First-principles data

Compound	Space group	Theory	Largest lasting moment of a d shell in the paramagnet [μB]	Largest instantaneous moment of a d shell [μB]
GaCoMo₄S₈	F4̄3m	PBEsol+DMFT	1.311	1.721